HSE06 hybrid DFT gives boron substituting for gallium paired with a gallium vacancy in cubic AsGa (charge -2, spin 1/2, about Cs symmetry, nucleus: As with 1 B at 2.16 Å and 3 Ga at 2.49 Å, 3.48 Å from the atom with the most spin) (remark: the isotropic part lacks core polarization; in a test radical the isotropic part was over 25% off the all-electron value) an isotropic ⁷⁵As hyperfine coupling a of 70.1 MHz and an axial ⁷⁵As hyperfine coupling b (A∥ = a + 2b) of 15.2 MHz.